## intermetallic Sc₂Mn₂CoAl (space group C2/m)
r2SCAN results
remark: doubtful: it includes the strain energy of another functional's geometry
mixing energy relative to Sc₂Mn₃Al and Sc₂Co₃Al in the R3̄m structure: -64.77 meV/atom